DFT results

HSE06 on r²SCAN+rVV10 geometries run on the 180° domain wall on (11-20) in wurtzite GaN, the armchair inversion boundary, at -2% biaxial strain across the polar axis (remark: not checked against measurements) finished: areal energy density of the domain wall = 406.8 mJ/m², DW migration barrier (whole wall, one step) = 370.3 mJ/m²
GGA-PBEsol run on the head-to-tail 90° domain wall on (011) in polar orthorhombic (Pca21) HfO2, a twin that exchanges b and c, by the operation (a,c,b) (remark: not checked against measurements) finished: areal energy density of the domain wall = 313.7 mJ/m², Em of the whole wall for one step, with O retained in its cation tetrahedron = 17.4 mJ/m², change in polarization across the wall, with oxygen staying in its cation tetrahedron = 77.1 μC/cm²
r²SCAN+rVV10 run on 180° wall with an (100) wall plane in the polar o-phase (Pca2_1) of ZrO₂, with the tetragonal pattern reversed and the polar layers in register, strained across the polar axis by 0% along a and +1.5% along b (remark: not checked against measurements) finished: areal energy density of the domain wall = 262.5 mJ/m², DW motion barrier, whole wall one step, O crossing the cation plane = 19.0 mJ/m², field that removes the barrier for the whole wall to move at 0 K (with oxygen crossing the cation plane) = 2.1 MV/cm, polarization difference across the wall, with oxygen crossing the cation plane = 134.4 μC/cm², excess length normal to the domain wall = -7 pm
HSE06 on r²SCAN+rVV10 geometries run on the 180° domain wall on (100) in polar orthorhombic (Pca21) Hf0.5Zr0.5O2, with the tetragonal pattern kept and the polar layers in register, cations ordered in planes that alternate along a (remark: not checked against measurements) finished: areal energy density of the domain wall = 192.6 mJ/m², Em of the whole wall for one step, with O retained in its cation tetrahedron = 115.9 mJ/m²
r²SCAN run on w-ZnO with a 180° domain wall on (112̄0), the armchair inversion boundary, at -3% biaxial strain across the polar axis (remark: not checked against measurements) finished: areal energy density of the domain wall = 234.4 mJ/m², DW migration barrier (whole wall, one step) = 194.4 mJ/m², change in polarization across the domain wall = 196.0 μC/cm²